Computed values

According to AM05, SnO2 in C2/m (remark: without LO-TO splitting) has a top optical phonon of 703 cm⁻¹. In the lab, SnO2 (rutile, P42/mnm) shows a highest zone-centre phonon of 776 cm⁻¹ (single crystal, B2g, Raman).
At the PBEsol level, LiRhF4 in Cmmm (+2.4% uniaxial strain along [010], other dimensions held) (remark: without LO-TO splitting) shows a top optical phonon of 559 cm⁻¹.
According to PBEsol, the Ba-Ca-La compound Ba10CaLa in I4/mmm, No. 139 (biaxially strained by +2% in the (100) plane, cell otherwise fixed) (remark: without LO-TO splitting) has a top optical phonon of 113 cm⁻¹.
According to MACE-MPA-0 (machine-learned potential), LaCu2Pt3 in Cmmm (remark: without LO-TO splitting) has a top optical phonon of 229 cm⁻¹.
At the PBEsol level, BaMg2SeS2 in Immm, No. 71 (+3% [001] uniaxial strain) (remark: without LO-TO splitting) shows a top optical phonon of 296 cm⁻¹.
According to PET-OMat-S (machine-learned potential), Si3Ge7 in R3m, No. 160 (remark: without LO-TO splitting) has a top optical phonon of 456 cm⁻¹.
At the HSE06 level, the Rh-Ir compound RhIr7 in Fm-3m, No. 225 (remark: without LO-TO splitting) shows a top optical phonon of 223 cm⁻¹.
At the vdW-DF3-opt1 level, Ga2TeS in P6_3mc, No. 186 (pressurized to 4 GPa) (remark: without LO-TO splitting) shows a top optical phonon of 325 cm⁻¹.